{"compound": "hydroxylated wurtzite ZnO(0001), with 5.6 bridging OH per nm²", "system": "band of the bend of OH bonded to Mo and Zn (the lower in wavenumber of 2 such; one mode per cell) at the reacting site after the step O-H* + MoO2Cl2 → O-MoO2Cl* + HCl, 1.1 nm² cell", "method": "r2SCAN+rVV10", "remark": "the slab has an unscreened polarization field; the product may have lower forms", "share of the assigned vibration in the band [%]": 75}
{"compound": "otherwise H-terminated Si(110)", "system": "band of the rock of CH3 bonded to Si (mixed with the wag of SiH2 bonded to C and Si; the higher in wavenumber of 2 such; 2 modes per cell) at the reacting site before the step SiH2CH3* → SiH* + CH4(g) (at two bonded surface atoms (Si-SiH2CH3 and Si-H)), 1.3 nm² cell", "method": "r2SCAN+rVV10", "share of the assigned vibration in the band [%]": 59}
{"compound": "amorphous Si2N2O with 1.7 NH2, 3.4 OH and 3.4 NH per nm²", "system": "band of the rock of NH2 bonded to Si (mixed with the bend of OH bonded to Si; the lower in wavenumber of 2 such; one mode per cell), 1.2 nm² cell", "method": "r2SCAN+rVV10", "remark": "one small patch, and a learned potential made the glass", "share of the assigned vibration in the band [%]": 42}
{"compound": "hydroxylated monoclinic HfO2(-111), with 2.3 terminal OH and 2.3 bridging OH per nm²", "system": "band of the skeletal bend at W bonded to five F and two O (mixed with the Hf-F stretch of F bonded to Hf and W; the highest in wavenumber of 3 such; one mode per cell) at the reacting site after the step O-H* + WF6 → O-WF5* + HF, 1.3 nm² cell", "method": "r2SCAN+rVV10", "remark": "the product may have lower forms", "share of the assigned vibration in the band [%]": 48}
{"compound": "hydroxylated α-Al2O3(0001) surface with 15.3 bridging OH groups per nm²", "system": "band of the bend of OH bonded to two Al and Hf (mixed with the bend of OH bonded to two Al; the highest in wavenumber of 3 such; one mode per cell) at the reacting site after the step O-H* + Hf(OMe)4 → O-Hf(OMe)3* + MeOH, 1.4 nm² cell", "method": "r2SCAN+rVV10", "remark": "the product may have lower forms", "share of the assigned vibration in the band [%]": 69}
{"compound": "(101) surface of α-cristobalite SiO2 with 4.9 Q³ silanols/nm²", "system": "band of the skeletal bend at N bonded to two C and Hf (mixed with the Hf-N stretch of N bonded to two C and Hf; rock of CH3 bonded to N; one mode per cell) at the reacting site before the step O-Hf(C5H5)(NMe2)2* → O-HfH(C5H5)(NMe2)* + MeN=CH2 (earlier: HfCp(NMe2)3 binds at O-H and loses NMe2 as HNMe2), 1.6 nm² cell", "method": "r2SCAN+rVV10", "share of the assigned vibration in the band [%]": 36}
{"compound": "bare (0001)-oriented β-Si3N4 surface", "system": "band of the umbrella of CH3 bonded to N (4 modes per cell) at the reacting site after the step Hf(NEtMe)4 → Hf(NEtMe)3* + NEtMe*, 1.5 nm² cell", "method": "r2SCAN+rVV10", "remark": "the product may have lower forms", "share of the assigned vibration in the band [%]": 68}
{"compound": "bare Cu(111)", "system": "band of the skeletal bend at CH bonded to two C (mixed with the skeletal bend at C bonded to two C and N; the 3rd highest in wavenumber of 5 such; one mode per cell) at the reacting site after the step aniline → NHPh* + H* (aniline dissociates at a bond to H), 0.9 nm² cell", "method": "r2SCAN+rVV10", "remark": "the product may have lower forms", "share of the assigned vibration in the band [%]": 36}
{"compound": "AlN(10-10) with all Al on-top sites singly occupied by NH2 and all N on-top sites by H", "system": "band of the rock of CH3 bonded to C (mixed with the rock of CH3 bonded to N; the highest in wavenumber of 3 such; 3 modes per cell) at the reacting site after the step N-H* + Hf(NEtMe)4 → N-Hf(NEtMe)3* + HNEtMe, 0.9 nm² cell", "method": "r2SCAN+rVV10", "remark": "noisy force constants; the product may have lower forms", "share of the assigned vibration in the band [%]": 42}
{"compound": "otherwise H-terminated Ge(110)", "system": "band of the rock of CH3 bonded to Si (mixed with the wag of SiH2 bonded to C and Ge; 2 modes per cell) at the reacting site after the step SiH3CH3(g) → SiH2CH3* + H* (at two bonded surface atoms (bare Ge and bare Ge)), 1.4 nm² cell", "method": "r2SCAN+rVV10", "remark": "the product may have lower forms", "share of the assigned vibration in the band [%]": 61}
{"compound": "otherwise H-covered Si0.25Ge0.75(001)-2×1", "system": "band of the rock of SiH3 bonded to Si (mixed with the motion of the slab's own bonds; 4 modes per cell) at the reacting site after the step Si2H6(g) → SiH3* + SiH3* (at the two atoms of one dimer (bare Si and bare Si)), 2.5 nm² cell", "method": "r2SCAN+rVV10", "remark": "the product may have lower forms", "share of the assigned vibration in the band [%]": 77}
{"compound": "hydroxylated bixbyite In2O3(111), with 3.4 bridging OH per nm²", "system": "band of the symmetric Hf-Cl stretch of Cl bonded to Hf (one mode per cell) at the reacting site after the step O-H* + HfCl4 → O-HfCl3* + HCl, 1.8 nm² cell", "method": "r2SCAN+rVV10", "remark": "the product may have lower forms; less sure, as it couples to atoms that were held", "share of the assigned vibration in the band [%]": 55}
{"compound": "clean Si0.75Ge0.25(001)-2×1", "system": "band of the scissor of SiH2 bonded to Si (mixed with the scissor of SiH2 bonded to two Si; one mode per cell) at the reacting site after the step Si2H6(g) → Si2H5* + H* (at the two atoms of one dimer (bare Si and bare Si)), 2.4 nm² cell", "method": "r2SCAN+rVV10", "remark": "the product may have lower forms", "share of the assigned vibration in the band [%]": 73}
{"compound": "H-terminated diamond(111) (one H per surface C atom)", "system": "band of the bend of CH bonded to three C (mixed with the umbrella of CH3 bonded to Si; 7 modes per cell) at the reacting site after the step C-H* + SiMe3(NMe2) → C-SiMe3* + HNMe2, 0.9 nm² cell", "method": "r2SCAN+rVV10", "remark": "the product may have lower forms", "share of the assigned vibration in the band [%]": 71}